gaseous PH2(hmds), name: (bis(trimethylsilyl)amino)phosphine by ωB97X-D3(BJ) => P–H distance (center to ligand) 1.423 Å, P–N interatomic distance 1.710 Å, angle between two P–H bonds 92 deg, angle between the P–H and P–N bonds 101 deg